DFT results

Ir substituting for one Si atom at a depth of 1.6 Å in Ni/Si-terminated NiSi(010), b < a < c setting
functional: rev-vdW-DF2
remark: a host atom moved far off its site; metastable, as a structure with a displaced host atom lies lower
signed vertical distance of Ir above the clean slab's top atoms: -1.30 angstrom
displacement Δr of Ir from its nominal lattice site: 0.73 angstrom
minimum Ir–Si interatomic distance: 2.29 angstrom
minimum Ir–Ni interatomic distance: 2.45 angstrom
atoms-in-molecules (AIM) charge of iridium: -1.05 e
Δr_max (host atoms): 1.49 angstrom